Simulation summary

1. zinc-blende MgSe [F-43m], Ti substituting for Mg, 1 in 27: GGA-PBEsol substitution energy 1.9 eV
2. Sb2SSeTe, Ge-on-Sb substitution (Ge(Sb)) (site 4 of 6) in a sheet, 1 in 18: SCAN+rVV10 (remark: doubtful: it includes the strain energy of another functional's geometry) substitution energy 0.7 eV